DFT results

MACE-MPA-0 (machine-learned potential) gives SnMg₃Se₄ (Pm3̄m, cubic) a volume per atom of 22.9 A^3/atom.